(100)-oriented freestanding β-Ga2O3 (C2/m) film 6 cation layers thick, Miller indices for a 12.2 × 3.0 × 5.8 Å cell, 2×1 supercell, unpassivated, 2 Mg_Ga + 1 V_O per 35 Å² cell, dopants in the surface cation layer; PBEsol on r2SCAN+rVV10 geometries (remark: the same calculation in r2SCAN+rVV10 missed its lab check); Mg segregation energy relative to the central layer of the film, negative for favorable segregation -0.273 eV per Mg